With PBEsol+D3(BJ), we obtain for the (110) surface of CePdIn4 (Cmcm) (4.4 Å film) a workfunction of 3.8 eV.

Calculations on the (100) facet of lanthanum nickel ruthenium germanide LaNiRuGe$_{2}$ (I$\bar{4}$m2, tetragonal) (8.1 Å film) with r²SCAN+rVV10 (remark: doubtful: the cells may differ in a second way, such as a distortion that only some of them made, so their differences needn't come from the stated change) yield a γ$_{surf}$ of 1.7 J/m².

With r2SCAN meta-GGA, we obtain for the silver copper fluoride Ag$_{2}$Cu$_{3}$F$_{8}$ (C2/m, monoclinic) (remark: doubtful) a m$_{e}$* of 8.61 m0.

With DFT (PBEsol), we obtain for YAgSSe (P2$_{1}$, monoclinic) a calculated largest eigenvalue gap in the neighborhood of the Fermi level of 0.988 eV and a calculated E$_{gap}$ (HOMO-LUMO) of 0.988 eV.

With HSE06 hybrid DFT, we obtain for the (100) facet of V$_{5}$Mo$_{7}$ intermetallic (C2/m, monoclinic) (6.5 Å film) an electronic density of states near the Fermi level (within about 0.2 eV) of 0.852 states/eV per atom.

Calculations on Cd substituting for Ga (4-fold site) in Sr2ZnGa3Al4 (P-4m2) (1 in 12) with r²SCAN+SOC yield a ΔE$_{sub}$ of 0.5 eV.

Calculations on As$_\text{Ge}$ in yttrium aluminum germanide Y$_{3}$Al$_{4}$Ge$_{2}$ (P31m, trigonal) (1 in 6) with HSE06 hybrid DFT yield a ΔE$_{sub}$ of -0.5 eV.

Calculations on MnPd6Bi (P4/mmm) with r²SCAN+rVV10 yield an electronic density of states near the Fermi level (within about 0.4 eV) of 0.595 states/eV per atom, a spin polarization P close to the Fermi level of -1.80 % and a largest local magnetic moment (spin contribution) of 4.325 μ_B.

Calculations on Hf$_{2}$Zr$_{2}$SeS$_{3}$Te$_{4}$ (Cm, monoclinic) with r²SCAN+D3(BJ) yield a ρ of 6.331 g cm⁻³, an average nearest-neighbor distance of 2.729 Å, an a of 26.37 Å, a cell parameter along the b axis of 3.813 Å, a lattice parameter c of 6.600 Å and a cell angle beta (conventional cell) of 104.5 deg.

With DFT (PBEsol), we obtain for Hf3PtAl3Ge2 (P-62m) a formation energy per atom of -0.7 eV per atom.

With r2SCAN meta-GGA, we obtain for the (100) surface of HfTaAu (P4/nmm) (6.9 Å film) a γ$_{surf}$ of 2.3 J/m².

With vdW-DF-cx, we obtain for the (11$\bar{2}$0) facet of zirconium nitride Zr$_{3}$N (R$\bar{3}$c, rhombohedral) (14.0 Å film) a calculated E$_{g}$ of 0.0 eV.

Calculations on Nb$_{5}$Mo$_{4}$Co intermetallic (P4/mmm, tetragonal) with DFT (PBEsol) yield an electronic density of states near the Fermi level (within about 0.2 eV) of 0.778 states/eV per atom, a Voigt–Reuss–Hill shear modulus of 77.76 GPa, a polycrystalline Young's modulus (Hill) of 209.5 GPa, a single-crystal elastic constant C11 of 390.5 GPa, a single-crystal elastic constant C12 of 153.9 GPa and a single-crystal elastic constant C13 of 142.0 GPa.

Calculations on the (100) surface of CdHg2SeTe2 (Imm2) (9.0 Å film) with r²SCAN+D3(BJ)+SOC (remark: doubtful: it includes the strain energy of another functional's geometry) yield a γ$_{surf}$ of 0.3 J/m².

Calculations on As$_\text{Sn}$ in cubic antiperovskite Sr$_{3}$SnO (25% As) with r2SCAN meta-GGA yield an a of 5.109 Å, a mean dopant-site bond length (CN = 12) of 3.611 Å and a per-atom volume change ΔV/V$_{0}$ of -2.197 %.

Calculations on Ta$_\text{Sr}$ in strontium calcium germanide SrCaGe (P31m, trigonal) (1 in 9) with r2SCAN meta-GGA yield an a of 8.029 Å, a lattice parameter c of 4.874 Å, a mean dopant-site bond length (CN = 15) of 3.675 Å and a per-atom volume change ΔV/V$_{0}$ of -1.494 %.